Computed values

tetragonal SrTiO3(001) (clean, SrO-terminated), etch step *OH + *OH → *O + H2O(g) (H2O forming from OH and a neighbouring OH; once the site has reacted with 2 HF), 1.21 nm² surface cell by ωB97M-V//r2SCAN+rVV10 (remark: not checked against measurements; the initial surface may have a lower form) => energy of reaction with the products at infinite separation 1.96 eV, ΔE_rxn (to adsorbed products) 0.88 eV